HSE06 on r2SCAN geometries run on a-Ga2O3, Ga atom (bonded to 4 O at 1.86 to 1.88 Å), defect-free, quenched sample 2 (remark: such values missed their lab check; a learned potential made the glass) finished: quadrupole interaction constant C_Q of the ⁷¹Ga nucleus = 5.5 MHz
LAK on r2SCAN geometries run on amorphous 2:2:1 indium-gallium-zinc oxide, Ga atom (bonded to 4 O at 1.82 to 1.96 Å), defect-free, quenched sample 5 (remark: such values missed their lab check; a learned potential made the glass) finished: quadrupole interaction constant C_Q of the ⁷¹Ga nucleus = 14.9 MHz
HSE06 on r2SCAN geometries run on amorphous 10:1:1 indium-gallium-zinc oxide, Ga atom (bonded to 6 O; 3.67 Å from the defect) at an O vacancy holding one H (charge +1; as H on metal; the missing O was bonded to 4 In; nearest metals In at 2.0 Å, In at 2.3 Å, In at 2.6 Å, In at 2.7 Å and Ga at 3.4 Å) (remark: such values missed their lab check; a learned potential made the glass; the sign means little, as η is near 1) finished: quadrupole interaction constant C_Q of the ⁷¹Ga nucleus = 13.3 MHz
LAK on r2SCAN geometries run on low-density amorphous InGaZnO4 (4.75 g/cm³), Ga atom (neighbours O at 1.85, 1.87 and 1.89 Å; H at 1.63 Å; nearest metal Ga at 2.81 Å; 1.63 Å from the defect) at an O vacancy holding one H (charge +1; as H on metal; the missing O was bonded to 1 Ga and 2 Zn; nearest metals Ga at 1.8 Å, Zn at 2.1 Å, Zn at 2.8 Å, In at 3.1 Å and Ga at 3.7 Å) (remark: such values missed their lab check; a learned potential made the glass; the sign means little, as η is near 1) finished: quadrupole interaction constant C_Q of the ⁷¹Ga nucleus = 18.0 MHz, EFG asymmetry parameter η = 0.90
LAK on r2SCAN geometries run on amorphous Ga-Zn mixed oxide with a molar Ga-to-Zn ratio of 1:1, Ga atom (bonded to 4 O at 1.80 to 1.91 Å), defect-free, quenched sample 2 (remark: such values missed their lab check; a learned potential made the glass) finished: quadrupole interaction constant C_Q of the ⁷¹Ga nucleus = -21.3 MHz
LAK on r2SCAN geometries run on amorphous 2:3:1 indium-gallium-zinc oxide, Ga atom (bonded to 5 O; 3.52 Å from the defect) at interstitial H (charge +1; as a hydroxyl; nearest metals Ga at 2.4 Å, In at 2.4 Å, Zn at 2.5 Å, Ga at 2.6 Å and Ga at 2.9 Å) (remark: such values missed their lab check; a learned potential made the glass; the sign means little, as η is near 1) finished: quadrupole interaction constant C_Q of the ⁷¹Ga nucleus = -8.5 MHz
LAK on r2SCAN geometries run on amorphous In-Ga mixed oxide with a molar In-to-Ga ratio of 3:1, Ga atom (bonded to 4 O; to 5 O without the defect; 3.23 Å from the defect) at an O vacancy (charge +2; the missing O was bonded to 4 In; nearest metals In at 2.0 Å, In at 2.2 Å, In at 2.3 Å, In at 3.0 Å and Ga at 3.2 Å) (remark: such values missed their lab check; a learned potential made the glass) finished: quadrupole interaction constant C_Q of the ⁷¹Ga nucleus = -14.3 MHz
HSE06 on r2SCAN geometries run on amorphous In-Ga-Zn oxide (In:Ga:Zn = 1:3:2), Ga atom (bonded to 4 O at 1.82 to 1.89 Å), defect-free, quenched sample 3 (remark: such values missed their lab check; a learned potential made the glass) finished: quadrupole interaction constant C_Q of the ⁷¹Ga nucleus = -18.3 MHz
r2SCAN with semicore states run on amorphous In-Ga mixed oxide with a molar In-to-Ga ratio of 1:1, Ga atom (bonded to 6 O at 1.87 to 2.33 Å), defect-free, quenched sample 4 (remark: such values missed their lab check; a learned potential made the glass; the sign means little, as η is near 1) finished: quadrupole interaction constant C_Q of the ⁷¹Ga nucleus = 16.3 MHz
HSE06 on r2SCAN geometries run on amorphous 1:4:1 indium-gallium-zinc oxide, Ga atom (bonded to 4 O; 3.03 Å from the defect) at an O vacancy holding one H (charge -1; as H on metal; the missing O was bonded to 1 In and 2 Ga; nearest metals Ga at 1.7 Å, In at 1.8 Å, Ga at 2.3 Å, Ga at 3.2 Å and Ga at 3.3 Å) (remark: such values missed their lab check; a learned potential made the glass; metals trap two of the electrons, and in HSE06 such forms are almost never as stable as charge +1) finished: quadrupole interaction constant C_Q of the ⁷¹Ga nucleus = 18.7 MHz
DFT-r2SCAN run on amorphous In-Ga mixed oxide with a molar In-to-Ga ratio of 1:5, Ga atom (bonded to 5 O; 3.44 Å from the defect) at an O vacancy (charge 0; the missing O was bonded to 4 Ga; nearest metals Ga at 1.3 Å, Ga at 1.6 Å, Ga at 2.3 Å, Ga at 2.3 Å and Ga at 3.4 Å) (remark: such values missed their lab check; a learned potential made the glass) finished: quadrupole interaction constant C_Q of the ⁷¹Ga nucleus = 12.6 MHz, EFG asymmetry parameter η = 0.14
DFT-r2SCAN run on amorphous 1:2:1 indium-gallium-zinc oxide, Ga atom (bonded to 5 O; 2.97 Å from the defect) at interstitial H (charge +1; as a hydroxyl; nearest metals Ga at 2.5 Å, In at 2.7 Å, Zn at 2.7 Å, In at 2.9 Å and Ga at 2.9 Å) (remark: such values missed their lab check; a learned potential made the glass) finished: quadrupole interaction constant C_Q of the ⁷¹Ga nucleus = -29.6 MHz, EFG asymmetry parameter η = 0.48